Computed values

Within r2SCAN+rVV10, a free-standing (001) slab of polar orthorhombic (Pca21) Hf0.5Zr0.5O2 with 8 cation layers (slab with 2 O replaced per side in a 26 Å² cell (2 F per replaced atom), c as the polar axis, Hf planes alternating with Zr planes, positive/negative faces defined as cut) (remark: not checked against measurements; the film left that phase as it relaxed, and what it became depends on the search) is found to have a d_1,2 (cation layers numbered from the P+ surface) of 2.820 Å, a d_2,3 (cation layers numbered from the P+ surface) of 2.324 Å, a d_3,4 (cation layers numbered from the P+ surface) of 2.830 Å, a d_4,5 (cation layers numbered from the P+ surface) of 2.316 Å, a d_5,6 (cation layers numbered from the P+ surface) of 2.830 Å and a d_6,7 (cation layers numbered from the P+ surface) of 2.324 Å.
a slab model of the orthorhombic Pbcn HfO2 (111) surface (free-standing, 5 cation layers) (indexed with a = 4.9 Å, b = 5.7 Å, c = 5.2 Å, no adsorbates) was studied in r2SCAN+rVV10 (remark: not checked against measurements), where its d_1,2 (cation layers numbered from the surface, mean of both surfaces) equals 3.018 Å and its d_2,3 (cation layers numbered from the surface, mean of both surfaces) equals 3.029 Å.
a free-standing (110) film of 10 cation layers cut from zinc blende (F-43m) GaN (indexed with a = 4.5 Å, b = 4.5 Å, c = 4.5 Å, no adsorbates) was studied in r2SCAN+rVV10 (remark: not checked against measurements), where its d_1,2 (cation layers numbered from the surface, mean of both surfaces) equals 1.341 Å, its d_2,3 (cation layers numbered from the surface, mean of both surfaces) equals 1.654 Å, its d_3,4 (cation layers numbered from the surface, mean of both surfaces) equals 1.571 Å, its d_4,5 (cation layers numbered from the surface, mean of both surfaces) equals 1.597 Å and its d_5,6 (cation layers numbered from the surface, mean of both surfaces) equals 1.587 Å.
Within r2SCAN+rVV10, a T-phase (P42/nmc) ZrO2 (100) film with 8 layers of metal ions and vacuum on both sides (Miller indices based on a 3.6 × 3.6 × 5.2 Å unit cell, each surface carrying 1 extra O in peroxide form per 37 Å² cell) (remark: not checked against measurements; it may have no barrier to the lower form; only metastable) is found to have a d_1,2 (cation layers numbered from the surface, mean of both surfaces) of 1.460 Å, a d_2,3 (cation layers numbered from the surface, mean of both surfaces) of 1.994 Å, a d_3,4 (cation layers numbered from the surface, mean of both surfaces) of 1.723 Å and a d_4,5 (cation layers numbered from the surface, mean of both surfaces) of 1.857 Å.
a freestanding anatase (I41/amd) TiO2 (100) slab with 8 cation layers (2×1 in-plane cell, uptake of 2 NH3 per face per 72 Å²) was studied in r2SCAN+rVV10 (remark: not checked against measurements), where its d_1,2 (cation layers numbered from the surface, mean of both surfaces) equals 1.752 Å, its d_2,3 (cation layers numbered from the surface, mean of both surfaces) equals 2.015 Å, its d_3,4 (cation layers numbered from the surface, mean of both surfaces) equals 1.807 Å and its d_4,5 (cation layers numbered from the surface, mean of both surfaces) equals 1.968 Å.
a free-standing (001) film of 4 cation layers cut from β (C2/m) Ga2O3 (indexed on a 12.2 × 3.0 × 5.8 Å cell, bare) was studied in r2SCAN+rVV10 (remark: not checked against measurements; it may have no barrier to the lower form; only metastable), where its d_1,2 (cation layers numbered from the higher-E_vac surface) equals 2.755 Å, its d_2,3 (cation layers numbered from the higher-E_vac surface) equals 2.993 Å and its d_3,4 (cation layers numbered from the higher-E_vac surface) equals 2.880 Å.
Within r2SCAN+rVV10, a (10-10)-cut slab of B4 (wurtzite, P63mc) ZnO with 3 cationic layers and vacuum on both sides (without adsorbed species) (remark: not checked against measurements) is found to have a d_1,2 (cation layers numbered from the surface, mean of both surfaces) of 2.686 Å.
a theta-Al2O3 (001) slab model (space group C2/m, 6 cation layers, no substrate) (Miller indices referred to a 11.8 × 2.9 × 5.6 Å cell, 2×1 surface cell, 2 H2O adsorbed per 34 Å² cell on each surface) was studied in r2SCAN+rVV10 (remark: not checked against measurements), where its d_1,2 (cation layers numbered from the surface, mean of both surfaces) equals 2.606 Å, its d_2,3 (cation layers numbered from the surface, mean of both surfaces) equals 2.840 Å and its d_3,4 (cation layers numbered from the surface, mean of both surfaces) equals 2.608 Å.
a free-standing (11-20) film of 10 cation layers cut from wurtzite (P63mc) AlN (with 4 H2O taken up on each face per 27 Å² cell) was studied in r2SCAN+rVV10 (remark: not checked against measurements), where its d_1,2 (cation layers numbered from the surface, mean of both surfaces) equals 1.586 Å, its d_2,3 (cation layers numbered from the surface, mean of both surfaces) equals 1.533 Å, its d_3,4 (cation layers numbered from the surface, mean of both surfaces) equals 1.561 Å, its d_4,5 (cation layers numbered from the surface, mean of both surfaces) equals 1.546 Å and its d_5,6 (cation layers numbered from the surface, mean of both surfaces) equals 1.555 Å.
a (110) slab in vacuum with 10 cation layers cleaved from bulk rock-salt MgO (space group Fm-3m) (without adsorbed species) was studied in r2SCAN+rVV10 (remark: not checked against measurements), where its d_1,2 (cation layers numbered from the surface, mean of both surfaces) equals 1.283 Å, its d_2,3 (cation layers numbered from the surface, mean of both surfaces) equals 1.578 Å, its d_3,4 (cation layers numbered from the surface, mean of both surfaces) equals 1.445 Å, its d_4,5 (cation layers numbered from the surface, mean of both surfaces) equals 1.499 Å and its d_5,6 (cation layers numbered from the surface, mean of both surfaces) equals 1.470 Å.
a freestanding rutile-type SnO2 (P42/mnm) nanosheet with (101) faces and a thickness of 6 cation layers (with 1 NH in place of 1 O per face in a 27 Å² surface unit cell) was studied in r2SCAN+rVV10 (remark: not checked against measurements), where its d_1,2 (cation layers numbered from the surface, mean of both surfaces) equals 2.615 Å, its d_2,3 (cation layers numbered from the surface, mean of both surfaces) equals 2.665 Å and its d_3,4 (cation layers numbered from the surface, mean of both surfaces) equals 2.647 Å.
Within r2SCAN+rVV10, the 5-cation-layer free-standing (001) slab of α-PbO2-structured GeO2 (Pbcn) (indexed with a = 4.3 Å, b = 5.3 Å, c = 4.8 Å, no adsorbates) (remark: not checked against measurements) is found to have a d_1,2 (cation layers numbered from the surface, mean of both surfaces) of 2.400 Å and a d_2,3 (cation layers numbered from the surface, mean of both surfaces) of 2.398 Å.